Simulation summary

bare Pt(111) surface, surface Pt atom (bonded to 9 Pt, and to Mo of the adsorbate; level with the adsorbate-free surface's top heavy atom; one of 2 alike) beside the adsorbed product of the step MoO2Cl* → MoO2* + Cl* (earlier: MoO2Cl2 dissociates at its bond to Cl), adsorption density 0.94 nm⁻² | r²SCAN ΔSCF on r²SCAN+rVV10 geometries (remark: its lab check passed, but had no case like this; the program warned about the relaxation's electronic state; the product may have lower forms) | EB(Pt 4f7/2) (EF = 0, calibrated to one experimental line): 70.69 eV | Pt 4f7/2 binding energy shift relative to the substrate peak: -0.37 eV | initial-state component of the Pt 4f7/2 binding energy shift with respect to the substrate line: -0.53 eV | ΔBE_final(Pt 4f7/2) vs. substrate peak: 0.16 eV
bare Ru(0001) surface, Pt atom (bonded to 6 C, and to Ru of the surface) of intact adsorbed Pt(MeCp)Me3, adsorption density 0.99 nm⁻² | r²SCAN ΔSCF on r²SCAN+rVV10 geometries (remark: its lab check passed, but had no case like this; partly dissociated, with a bond stretched by over 18%; its calibration, in a metal, may not carry over; at best metastable, as a reacted form is lower; less sure for a transition metal in a compound) | EB(Pt 4f7/2) (EF = 0, calibrated to one experimental line): 73.05 eV
bare NiSi (010) substrate (Pnma axes, b < a, c), Pt atom (bonded to 4 C, and to Si of the surface) of intact adsorbed Pt(MeCp)Me3, adsorption density 0.89 nm⁻² | PBEsol ΔSCF on r²SCAN+rVV10 geometries (remark: its lab check passed, but had no case like this; the thin slab distorts; the surface is metastable, as it has a lower form; partly dissociated, with a bond stretched by over 18%; its calibration, in a metal, may not carry over; at best metastable, as a reacted form is lower; less sure for a transition metal in a compound) | EB(Pt 4f7/2) (EF = 0, calibrated to one experimental line): 72.71 eV
bare W(110), Pt atom (in C8H13Pt; bonded to 4 C, and to 4 W of the surface) of reacted Pt(MeCp)Me3 (split into C8H13Pt (on W) and CH3 (on W)), coverage 0.88 per nm² | PBEsol ΔSCF on r²SCAN+rVV10 geometries (remark: its lab check passed, but had no case like this; its calibration, in a metal, may not carry over; other products may be lower; less sure for a transition metal in a compound) | EB(Pt 4f7/2) (EF = 0, calibrated to one experimental line): 72.37 eV
gaseous bis(acetylacetonato)platinum (Pt(acac)2), Pt atom (bonded to 4 O), isolated gas-phase molecule | RPBE ΔSCF on r²SCAN+rVV10 geometries (remark: its lab check passed, but lacked some of these elements; its calibration, in a metal, may not carry over; less sure for a transition metal in a compound) | Pt 4f7/2 core-electron binding energy (CEBE) relative to vacuum after calibration to a single measured line: 78.00 eV
bare TiN(100), Pt atom (bonded to 4 C, and to Ti of the surface) of intact adsorbed Pt(MeCp)Me3, coverage 0.86 per nm² | RPBE ΔSCF on r²SCAN+rVV10 geometries (remark: its lab check passed, but had no case like this; partly dissociated, with a bond stretched by over 18%; its calibration, in a metal, may not carry over; less sure for a transition metal in a compound) | EB(Pt 4f7/2) (EF = 0, calibrated to one experimental line): 72.56 eV
bare (0001) surface of α-Al2O3, Pt atom (bonded to 8 C) of intact adsorbed Pt(MeCp)Me3, adsorption density 0.73 nm⁻² | PBEsol ΔSCF on r²SCAN+rVV10 geometries (remark: its lab check passed, but had no case like this; its calibration, in a metal, may not carry over; less sure for a transition metal in a compound) | Pt 4f7/2 XPS binding energy referred to the vacuum level of the surface before adsorption and calibrated to a single measured peak: 78.81 eV
Ir(111), with a quarter layer of O in fcc hollows (2×2), Pt atom (in C9H15Pt; bonded to 8 C) of the adsorbed product of the step Pt(MeCp)Me3 → C9H15Pt* + H* (Pt(MeCp)Me3 dissociates at a C-H bond of the ring's methyl), coverage 0.98 per nm² | r²SCAN ΔSCF on r²SCAN+rVV10 geometries (remark: its lab check passed, but had no case like this; its calibration, in a metal, may not carry over; the product may have lower forms; less sure for a transition metal in a compound) | EB(Pt 4f7/2) (EF = 0, calibrated to one experimental line): 73.39 eV
bare Mo(110) surface, Pt atom (bonded to 3 C, and to 3 Mo of the surface) of intact adsorbed Pt(MeCp)Me3, adsorption density 0.89 nm⁻² | RPBE ΔSCF on r²SCAN+rVV10 geometries (remark: its lab check passed, but had no case like this; partly dissociated, with a bond stretched by over 18%; its calibration, in a metal, may not carry over; less sure for a transition metal in a compound) | EB(Pt 4f7/2) (EF = 0, calibrated to one experimental line): 72.35 eV
bare Si(100), with buckled dimers (p(2×2)), Pt atom (bonded to 4 C, and to Si of the surface) of intact adsorbed Pt(MeCp)Me3, coverage 0.85 per nm² | PBEsol ΔSCF on r²SCAN+rVV10 geometries (remark: its lab check passed, but had no case like this; partly dissociated, with a bond stretched by over 18%; its calibration, in a metal, may not carry over; at best metastable, as a reacted form is lower; less sure, as electrons probably drifted into a level that the hole pulls down; less sure for a transition metal in a compound) | Pt 4f7/2 XPS binding energy referred to the vacuum level of the surface before adsorption and calibrated to a single measured peak: 78.15 eV